At the HSE06 level, a substitutional Cd impurity in alpha-Ge (at the measured lattice, charge 0, spin 1, about C3v symmetry, nucleus: Ge with 3 Ge at 2.41 to 2.44 Å and 1 Cd at 2.57 Å, with the most spin, mean of 3 alike) (remark: probably depends on the cell's size; sensitive to the k-mesh; the isotropic part lacks core polarization) shows an isotropic component of the germanium-73 hyperfine tensor of -10.3 MHz and a ⁷³Ge axial hyperfine parameter b (defined by A∥ = a + 2b) of -5.17 MHz.